Simulation summary

formula, space group, case, functional, remark, result
a-SiO₂ slab with 4.1 surface OH per nm², -, "reaction [CHO2]* + MoCl5 → Cl* + [CHO2]MoCl4 at a full inhibitor layer of HCOOH (bound by HCOOH + OH* → CHO2* + H2O; 4.1 per nm²), less one molecule per cell,, 1.45 nm² cell, gas at 10 Pa", transition-state theory on HSE06-D3(BJ)//r²SCAN+rVV10, not checked against measurements; a higher saddle may lie on the way; an unconfirmed saddle; one patch of a glass that a learned potential made; the slab has a lower form; with estimated vibrations, Arrhenius activation energy of the reaction from the adsorbed state at 400 °C 1.37 eV; log10[k(400 °C)/s⁻¹] for the adsorbed precursor state reacting 2.4; log10 of the back-reaction rate constant in s⁻¹ at 400 °C 7.6; log10 of the reactive sticking probability at 400 °C -8.2
the reaction Mo(N(CH3)2)4(g) + 4 SiH2I2(g) → MoSi2(s) + 2 SiI4(g) + 4 CH3NCH2(g) + 6 H2(g), -, -, ωB97M-V with measured sublimation enthalpies and rev-vdW-DF2's formation energy of the solid, this method missed its lab check, ΔH(298 K) of reaction 0.29 eV
amorphous Si₃N₄ surface with 4.3 NH₂ nm⁻² and 4.3 NH nm⁻², -, "reaction N-H* + HfI4 → N-HfI3* + HI at a full inhibitor layer of acetic acid (bound by AcOH + NH2* → C2H3O2* + NH3; 4.3 per nm²), 1.16 nm² cell", ωB97M-V//r²SCAN+rVV10, not checked against measurements; its edge-sharing tetrahedra may be unusually reactive; one patch of a glass that a learned potential made; the slab has a lower form, "transition-state energy referenced to the reactants at infinite separation 0.00 eV; ΔE‡ (from the adsorbed state) 1.70 eV; transition-state energy difference between the inhibited and uninhibited surfaces (inhibited − uninhibited, each at its best site) 1.53 eV; ΔE_rxn (separated reactants → adsorbed products) -0.48 eV; overall reaction energy, separated reactants to separated products -0.46 eV"
gaseous aniline, -, -, r²SCAN-D4//ωB97X-D3(BJ), -, adiabatic ionization energy 7.46 eV
WC, P-6m2, "free-standing 1.19 nm diameter [10-10] nanowire, 54 atoms per repeat, as W27C27", r²SCAN, "not checked against measurements; magnetic here, unlike the bulk, perhaps spuriously", excess energy with respect to bulk at 0 K 0.971 eV/atom; excess energy per unit nominal surface area at 0 K 4.44 J/m2
gas-phase dissociative ionization e⁻ + SnMe3Br → SnMe2Br + CH3⁺ + 2 e⁻, -, -, B2GP-PLYP-D3(BJ)//ωB97X-D3(BJ), not checked against measurements, 0 K thermochemical threshold energy 12.63 eV
gaseous GaBr3, -, name: gallium tribromide, CCSD(T)//ωB97X-D3(BJ), -, vertical ionization potential 10.92 eV
the reaction Co(iPr-dad)2(g) + 3/2 SiH3Cl(g) → CoSi(s) + 2 CH3CH(CH3)NCCHNC(CH3)CH3(g) + 1/2 SiHCl3(g) + 4 H2(g), -, "iPr-dad: 1,4-diisopropyl-1,4-diazabutadiene", ωB97M-V with measured sublimation enthalpies and rev-vdW-DF2's formation energy of the solid, this method missed its lab check, ΔH(298 K) of reaction 2.10 eV
gas-phase ion-pair formation e⁻ + HMe-amd → CH3NHC(CH3)NCH2⁺ + H⁻ + e⁻, -, "parent molecule: N,N'-dimethylacetamidine", CCSD(T)//ωB97X-D3(BJ), not checked against measurements, 0 K thermochemical threshold energy 8.62 eV
"CH₂NH₂(ads) → CHNH₂(ads) + H(ads) on C54-TiSi₂(131) (Si/Ti termination, a < b < c)", -, -, harmonic transition-state theory on rev-vdW-DF2, this method missed its lab check on barriers, decadic logarithm of the forward rate coefficient in s⁻¹ at 200 °C 5.4; decadic logarithm of the forward rate coefficient in s⁻¹ at 300 °C 6.7; decadic logarithm of the forward rate coefficient in s⁻¹ at 400 °C 7.6; base-10 logarithm of the per-site reverse rate constant in s⁻¹ at 300 °C and unit coverages 6.4
MoOBr₃, P2₁/c, -, r²SCAN+rVV10//rev-vdW-DF2, not checked against measurements; open d shells are described poorly without a U, "harmonic ΔGf(200 °C) with respect to Mo(s), O₂(g, 1 bar) and Br₂(g, 1 bar) -0.941 eV/atom; harmonic ΔGf(300 °C) with respect to Mo(s), O₂(g, 1 bar) and Br₂(g, 1 bar) -0.878 eV/atom; harmonic ΔGf(400 °C) with respect to Mo(s), O₂(g, 1 bar) and Br₂(g, 1 bar) -0.816 eV/atom"
polar orthorhombic (Pca21) Hf0.5Zr0.5O2 with La on 12.5% of the cation sites and compensating vacancies on 3.12% of the O sites, -, "(001) film at 0% biaxial strain, one quasi-random Hf14Zr14La4O62 cell", GGA-PBEsol, not checked against measurements, "average clamped static dielectric constant 28.3; static dielectric constant perpendicular to the film plane at constant strain 32.8; mean optical dielectric constant 5.22; low-frequency dielectric constant along [100], the long axis, at constant strain 24.2; ε22^S (static) 27.8; low-frequency dielectric constant along [001], the polar axis, at constant strain 32.8"
"isolated Li atom on defective free-standing ML 1T-SnS₂ (one V_S, upper S sublayer)", -, -, r²SCAN+rVV10, not checked against measurements, "Ea for penetration of the sheet from above, from the landing site 1.47 eV; through-sheet diffusion barrier from below, starting at the landing site 2.11 eV"
gaseous 1-methoxy-2-methyl-2-propanol (Hmmp), -, "C atom (bonded to 3 H and C; one of 2 alike), isolated molecule", HSE06 ΔSCF on r²SCAN+rVV10 geometries, -, vacuum-referenced C 1s core-level binding energy calibrated against one experimental peak 290.32 eV; C 1s chemical shift referenced to the carbon atom bonded to 4 H in the free CH₄ molecule -0.52 eV
gaseous AlMe2(OiPr)⁻, -, "doublet, anion of: isopropoxodimethylaluminium (DMAI)", ωB97X-D3(BJ), the ion is at best metastable, Hirshfeld fragment spin of the propan-2-olato ligand 0.09
gaseous As(O)H, -, name: hydridooxoarsenic, ωB97M-V without VV10//ωB97X-D3(BJ), -, μ 3.06 D
ferroelectric Pca2_1 Hf₀.₅Zr₀.₅O₂(001) film sandwiched between Zr-terminated ZrB₂(0001) electrodes under short-circuit conditions, -, "8 cation planes thick, ordered alloy, AlB2-type ZrB2 strained to fit the film, abrupt single-domain model, polarization counted from cubic fluorite", LDA on r²SCAN+rVV10 geometries, not checked against measurements; the film became distorted at an interface, internal electric field along the film normal (positive along the polarization) -1.8 MV/cm
interstitial H near the monoclinic HfO₂(001)/amorphous SiO₂ interface, -, "3.4 Å into the amorphous SiO2 from interface 2, bonded to 1 O at charge +1, bonded to 1 Si at charge -1", HISS, one site in one model; a metastable level in HSE06; the same calculation in HSE06 missed its lab check, (0/-1) charge transition level above the VBM of monoclinic HfO₂ 3.31 eV
Ge–Ge bond scission by H₂F₃⁻ in water for the germanium model cluster Ge(GeH₃)(OH)₂–GeH₃, -, "3 further explicit waters, etchant at 1 mol/L, associative path", ωB97M-V/SMD//B3LYP-D4, this method missed its lab check; ωB97M-V's barriers for Ge and SiGe are far above those from measured etch rates, "gas-phase electronic energy component of the Gibbs free energy of activation at 25 °C -11.7 kJ/mol; ΔΔG‡_solv (continuum model, 25 °C) 82.6 kJ/mol; ZPE part of the Gibbs barrier (25 °C) -8.3 kJ/mol; thermal enthalpy correction to ΔG‡ (excluding ZPE) at 25 °C -0.6 kJ/mol; entropic barrier −TΔS‡ at 25 °C 56.9 kJ/mol"
one extra Mo atom in amorphous SiC:H containing 42% H, -, "charge 0, mean over cells' lowest sites", r²SCAN+rVV10 on r²SCAN geometries, not checked against measurements; the glass is a bond-switching model, solution energy relative to bulk Mo 2.54 eV; insertion energy relative to an isolated Mo atom -3.45 eV
"hydroxylated α-Al2O3(0001), with 15.3 bridging OH per nm²", -, "band of the O-H stretch of OH bonded to two Al (mixed with the O-H stretch of weakly hydrogen-bonded OH bonded to two Al; one mode per cell) at the reacting site after the step O-H* + SiH2Cl2 → O-SiH2Cl* + HCl, 1.4 nm² cell", rev-vdW-DF2, not checked against measurements; the product may have lower forms, out-of-plane IR intensity per cell 42 km/mol
Si, -, "N_{Si}–C_{Si}, charge 0, spin 1/2, about C3v symmetry, nucleus: Si with 1 C at 1.90 Å and 3 Si at 2.38 to 2.41 Å, 1.9 Å from the atom with the most spin, mean of 3 alike", HSE, "sensitive to the k-mesh; rough, as it's sensitive to the k-mesh; the isotropic part lacks core polarization", Fermi-contact hyperfine coupling a for silicon-29 34.8 MHz; ²⁹Si anisotropic hyperfine parameter b (with A∥ = a + 2b) 0.78 MHz
Al(CH₃)₂BrCl* + TiBr₃* → Ti(CH₃)Br₃* + Al(CH₃)BrCl* on Al₃Ti(110) (Al termination), -, -, RPBE//rev-vdW-DF2, this method puts whole depositions too far uphill; the program warned about an electronic state, reaction energy for separately adsorbed reactants and products -0.21 eV
reaction Ti(N(CH3)2)2(NH3)Cl* → Ti(N(CH3)2)2Cl* + NH3* on N/Ti-terminated TiN(100), -, -, RPBE//rev-vdW-DF2, no saddle was found on the path, "barrier along the proposed path, relative to the adsorbed reactant 0.51 eV"
gas-phase reaction GaI3 → GaI2 + I, -, -, CCSD(T)//PBE0-D3(BJ), not checked against measurements, bond-breaking enthalpy at 298 K 272.1 kJ/mol
beta-brass (ZnCu), Pm3̄m, -, LAK, not checked against measurements, "areal ballistic conductance for transport normal to the (001) plane 1.03 ×10¹⁵ S/m²; areal ballistic conductance for transport normal to the (110) plane 1.02 ×10¹⁵ S/m²; areal ballistic conductance for transport normal to the (111) plane 1.08 ×10¹⁵ S/m²; ⟨G/A⟩ in the ballistic limit, averaged over all plane normals 1.04 ×10¹⁵ S/m²"
"AlMe2Cl adsorbed on hydroxylated wurtzite ZnO(10-10), with 3.0 terminal OH, 3.0 bridging OH and 3.0 H2O per nm²", -, "coverage 0.75 per nm², intact", r²SCAN+rVV10, a bond of the surface opens, energy cost of deforming the surface to its adsorbed geometry 0.84 eV; molecular deformation energy on adsorption 0.56 eV; interaction energy between the deformed adsorbate and the deformed surface -3.48 eV; nonlocal correlation contribution to the adsorption energy (dispersion) -0.35 eV
amorphous InGaZnO₄ surface bearing 6.9 OH per square nanometre, -, "etch step *In + *OH + HF(g) → *In-F + H2O(g) (HF turning OH into H2O, with its F going to In), 1.16 nm² cell", rev-vdW-DF2//r²SCAN+rVV10, "not checked against measurements; one patch of a glass that a learned potential made; the surface is metastable, as it has a lower form", "adsorption energy of the unreacted molecule (negative = exothermic) -0.93 eV; overall reaction energy, separated reactants to separated products -0.46 eV; ΔE from separated reactants to adsorbed products, prior to desorption -1.07 eV; desorption energy of the volatile product 0.61 eV"
clean Mo(110), -, "reaction MoCl5 → MoCl4* + Cl* at a full inhibitor layer of isopropanol (bound by iPrOH → C3H7O* + ½ H2; 3.9 per nm²), less one molecule per cell,, 1.54 nm² cell", rev-vdW-DF2//r²SCAN+rVV10, "not checked against measurements; other bonds change too; the inhibitors move aside, over an unknown barrier", ΔE_rxn (separated reactants → adsorbed products) -6.17 eV
an O vacancy near the interface of amorphous HfO2 on amorphous InGaZn4O7, -, "4.0 Å into the amorphous InGaZn4O7 from interface 1, at a site bonded to 1 In + 3 Zn", TASK, one site in one model; a metastable level in HSE06; the glass itself may hold the carrier; a nearby site is lower; a lower state of another sort isn't counted; not converged with the cell's size; a lower structure may be missing; the same calculation in HSE06 missed its lab check, (+2/+1) charge transition level above the VBM of amorphous InGaZn₄O₇ 2.00 eV
gas-phase ion-pair formation e⁻ + TeH(SMe) → Te(SMe)⁺ + H⁻ + e⁻, -, -, r²SCAN-D4//ωB97X-D3(BJ), not checked against measurements; a ground state's spin is unsure, 0 K thermochemical threshold energy 9.87 eV
the gas-phase reaction Al(C2H5)2Cp → Al(C2H5)(CH2)Cp + CH3, -, -, rev-vdW-DF2//PBE0-D3(BJ), not checked against measurements, reaction enthalpy at 298 K 342.2 kJ/mol